r²SCAN run on Y12Co6Sb (space group Im-3) finished: ⟨V_Bader⟩(Y) = 20.1 Å³, ⟨V_Bader⟩(Co) = 26.3 Å³, ⟨V_Bader⟩(Sb) = 47.2 Å³
r²SCAN run on tetragonal PtO finished: bulk elastic modulus = 211 GPa
r²SCAN run on Ti3Pd12Al (space group P4/mmm) finished: ⟨V_Bader⟩(Ti) = 9.6 Å³, ⟨V_Bader⟩(Pd) = 16.5 Å³, ⟨V_Bader⟩(Al) = 7.8 Å³
r²SCAN run on NiCu6Zn12 (space group R-3) finished: resistivity × MFP, worst axis = 12.3 ×10⁻¹⁶ Ω m²